Task: estimate the r²SCAN result for the bcc tungsten (110) junction with an approximately 5 Å thick melt-quenched TiN film at the interface (the lowest in energy of 3 small samples, listed from the bottom up, close-packed rows parallel) (remark: a learned potential made the glass; the film has reacted with the leads).
Answer: σ$_{Bader}$(W, bottom) 2.3 e/nm², Bader charge per area on the TiN (positive = electron deficit) -2.3 e/nm² and net Bader charge per unit area of the upper W 0.0 e/nm²